First-principles data

## trigonal Mn$_{7}$Cl$_{12}$ (No. 164)
r²SCAN+U+rVV10 results
mass per unit volume: 3.12 g/cm3
energy relative to the most stable decomposition products: 47 meV per atom

## BaInPb (P63/mmc)
r2SCAN meta-GGA results
mass per unit volume: 7.08 g/cm3
energy relative to the most stable decomposition products: -17 meV per atom
atomization energy per atom: 3.09 eV atom⁻¹
DOS at E$_{F}$: 0.11 per eV per atom

## hexagonal BiW$_{3}$O$_{9}$ (No. 191)
r2SCAN meta-GGA results
mass per unit volume: 8.36 g/cm3
energy relative to the most stable decomposition products: 75 meV per atom
atomization energy per atom: 6.05 eV atom⁻¹
DOS at E$_{F}$: 0.44 per eV per atom

## cubic GdHg$_{6}$Sn (No. 225)
r2SCAN meta-GGA results
mass per unit volume: 12.34 g/cm3
energy relative to the most stable decomposition products: 96 meV per atom
atomization energy per atom: 1.38 eV atom⁻¹
DOS at E$_{F}$: 0.38 per eV per atom

## tetragonal GaSCl (No. 113)
GGA-PBE results
mass per unit volume: 2.53 g/cm3
energy relative to the most stable decomposition products: 25 meV per atom
atomization energy per atom: 3.26 eV atom⁻¹

## AgUF6 (Ia-3)
r²SCAN+U results
mass per unit volume: 6.07 g/cm3
energy relative to the most stable decomposition products: -55 meV per atom

## monoclinic NbF$_{4}$ (No. 12)
r²SCAN+rVV10 results
mass per unit volume: 4.32 g/cm3
atomization energy per atom: 5.20 eV atom⁻¹
experiment: NbF4 (tetragonal, I4/mmm): density = 4.13 g/cm³ (X-ray density)

## rhombohedral MgPtO$_{3}$ (No. 148)
r²SCAN+rVV10 results
mass per unit volume: 8.33 g/cm3
energy relative to the most stable decomposition products: 17 meV per atom
atomization energy per atom: 4.91 eV atom⁻¹

## cubic Li$_{12}$Mg$_{17}$ (No. 217)
r2SCAN meta-GGA results
mass per unit volume: 1.38 g/cm3
energy relative to the most stable decomposition products: 25 meV per atom
atomization energy per atom: 1.69 eV atom⁻¹
DOS at E$_{F}$: 0.42 per eV per atom

## rhombohedral LiMn$_{2}$N$_{2}$ (No. 166)
r2SCAN meta-GGA results
mass per unit volume: 4.90 g/cm3
energy relative to the most stable decomposition products: 57 meV per atom
atomization energy per atom: 4.08 eV atom⁻¹
DOS at E$_{F}$: 0.27 per eV per atom

## triclinic CuMnF$_{6}$ (No. 2)
r²SCAN+U results
mass per unit volume: 4.21 g/cm3
energy relative to the most stable decomposition products: -58 meV per atom

## triclinic P$_{4}$TeS$_{4}$ (No. 2)
r²SCAN+D4 results
mass per unit volume: 2.62 g/cm3
energy relative to the most stable decomposition products: 76 meV per atom

## Li2TeO3 (P-1)
r2SCAN meta-GGA results
mass per unit volume: 3.78 g/cm3
energy relative to the most stable decomposition products: -41 meV per atom
atomization energy per atom: 4.10 eV atom⁻¹

## perovskite CsCaH$_{3}$ (No. 221)
GGA-PBE results
mass per unit volume: 2.96 g/cm3
energy relative to the most stable decomposition products: 12 meV per atom
atomization energy per atom: 2.28 eV atom⁻¹

## hexagonal La$_{2}$Mn$_{2}$I (No. 194)
GGA-PBE results
mass per unit volume: 6.35 g/cm3
energy relative to the most stable decomposition products: 48 meV per atom
atomization energy per atom: 3.91 eV atom⁻¹
DOS at E$_{F}$: 0.51 per eV per atom

## tetragonal LiTi$_{2}$Ni$_{3}$Sb$_{3}$ (No. 119)
GGA-PBE results
mass per unit volume: 6.79 g/cm3
energy relative to the most stable decomposition products: -101 meV per atom
atomization energy per atom: 4.41 eV atom⁻¹
DOS at E$_{F}$: 0.08 per eV per atom

## Na2ZnS2 (Ibam)
GGA-PBEsol results
mass per unit volume: 2.82 g/cm3

## orthorhombic PbICl (No. 38)
r²SCAN+rVV10 results
mass per unit volume: 6.89 g/cm3
energy relative to the most stable decomposition products: 28 meV per atom
atomization energy per atom: 3.03 eV atom⁻¹

## GdCo2Ni2B4 (P42mc)
r2SCAN meta-GGA results
mass per unit volume: 8.22 g/cm3
energy relative to the most stable decomposition products: 49 meV per atom
atomization energy per atom: 5.69 eV atom⁻¹
DOS at E$_{F}$: 0.45 per eV per atom

## monoclinic Cu$_{2}$Pt$_{3}$O$_{8}$ (No. 12)
r2SCAN meta-GGA results
mass per unit volume: 9.48 g/cm3
energy relative to the most stable decomposition products: 82 meV per atom
atomization energy per atom: 4.24 eV atom⁻¹
DOS at E$_{F}$: 0.34 per eV per atom

## hexagonal CrRhP (No. 189)
GGA-PBE results
mass per unit volume: 7.71 g/cm3
energy relative to the most stable decomposition products: 59 meV per atom
atomization energy per atom: 4.98 eV atom⁻¹
DOS at E$_{F}$: 0.65 per eV per atom

## tetragonal K$_{2}$MnCrS$_{4}$ (No. 82)
GGA-PBE results
mass per unit volume: 2.48 g/cm3
atomization energy per atom: 3.60 eV atom⁻¹

## orthorhombic NiRh$_{2}$ (No. 71)
GGA-PBE results
mass per unit volume: 11.20 g/cm3
energy relative to the most stable decomposition products: 30 meV per atom
atomization energy per atom: 5.37 eV atom⁻¹
DOS at E$_{F}$: 1.78 per eV per atom

## MgAl2S4 (Fd-3m)
GGA-PBE results
mass per unit volume: 2.55 g/cm3
energy relative to the most stable decomposition products: 12 meV per atom
atomization energy per atom: 4.14 eV atom⁻¹